Calculated properties

otherwise clean GaAs(110) surface, reaction PH2* → PH* + H* (decomposition of an adsorbed fragment; the group's H moves to a surface As atom that is three or more bonds from its site, and its P atom bonds to a surface Ga atom that is two bonds from its site) at two bonded surface atoms (Ga-PH2 and As-H), A = 1.35 nm² per surface cell | HSE06-D3(BJ)//r2SCAN+rVV10 (remark: not checked against measurements) | reaction energy (negative = exothermic): 1.37 eV | ΔEr (product at best site found): 0.55 eV
In_Al defect near the interface between amorphous Al₂O₃ and the amorphous InGaZnO₄ beneath it, 5.1 Å into the amorphous Al2O3 from interface 1, at a site bonded to 5 O, Fermi level at the VBM of amorphous InGaZnO4, against tetragonal In and fcc Al | r²SCAN (remark: one site in one model; not checked against measurements) | formation energy of the 0 charge state: 4.75 eV
clean 2×1-reconstructed Si(001) surface, band of the antisymmetric Si-Cl stretch of Cl bonded to Si (one mode per cell) at the reacting site after the step SiH2Cl2(g) → SiHCl2* + H* (at the two atoms of one dimer (bare Si and bare Si)), in-plane cell area of 2.4 nm² | PBEsol (remark: the product may have lower forms) | ω_harm: 556 cm^-1
Mo-doped polar orthorhombic (Pca2_1) HfO₂ with Mo on 6.25% of the cation sites and compensating vacancies on 3.12% of the cation sites, zero external stress, one Hf₂₉Mo₂O₆₄ SQS supercell, one domain, index 1 for the long axis and 3 for the polar axis, pointing along P relative to fluorite | r²SCAN (remark: not checked against measurements) | C44: 80 GPa | C55: 77 GPa | C66: 117 GPa
OH-terminated amorphous Al₂O₃ (7.2 OH nm⁻²), reaction O-H* + B2H6 → O-B2H5* + H2, 10 Pa gas pressure, 1.11 nm² cell | transition-state theory on ωB97M-V//r2SCAN+rVV10 (remark: r2SCAN+rVV10 missed its lab check on sticking probabilities; a higher saddle may lie on the way; includes a surface proton's move; one patch of a glass that a learned potential made; other bonds change too; the slab has a lower form) | Arrhenius activation energy Ea with the adsorbed state as initial state, T = 250 °C: 0.80 eV | log k (base 10, k in s⁻¹) for the surface reaction from the adsorbed state at 250 °C: 4.0
amorphous In-Ga-Zn oxide (In:Ga:Zn = 5:1:6), O atom (bonded to 2 In and 2 Zn; to 1 In and 2 Zn without the defect; 3.14 Å from the defect) at an O vacancy (charge +2; the missing O was bonded to 2 In and 1 Ga; nearest metals In at 2.2 Å, Ga at 2.5 Å, Zn at 3.2 Å, Zn at 3.3 Å and In at 3.3 Å) | r²SCAN (remark: not checked against measurements; a learned potential made the glass; includes a lasting rearrangement of the glass; without the cell's charged background, about 0.2 eV higher per unit of positive charge; with the core hole its sign may differ) | O 1s binding energy shift in the initial-state approximation, relative to the O mean in the pristine film: 0.50 eV | O 1s binding energy shift in the initial-state approximation, relative to the same atom without the defect: 0.22 eV
bare Cu(111), reaction [C2HN3]H* + RuO4 → [C2HN3]ORuO2(OH)* at a full inhibitor layer of 1,2,4-triazole (bound by triazole → C2H2N3* + ½ H2; 5.4 per nm²), 1.48 nm² cell | optB88-vdW//r2SCAN+rVV10 (remark: not checked against measurements) | reaction energy with the products still adsorbed, referenced to the separated reactants: -1.79 eV
reaction Rh(chd)* + O* → Rh(cyclo[CH2CHCHCHCHCH])* + OH* on Rh(111), chd: 1,3-cyclohexadiene | RPBE//rev-vdW-DF2 (remark: this method puts whole depositions too far uphill) | reaction energy at infinite separation of the adsorbed species: 0.60 eV